Computed values

| Compound | Space group | Case | Theory | Result |
|---|---|---|---|---|
| NiCuAl3 | P3m1 | (11-20) surface, 6.2 Å film | PBE | mean NN distance 2.436 Å; vertical distance between the film's topmost and bottommost nuclei 4.242 Å; separation of the closest pair of atoms 2.376 Å |
| Co2NiSi6 | Immm, no. 71 | (100) surface, 7.6 Å film | PBE | DOS within ~0.2 eV of EF 0.543 states/eV per atom |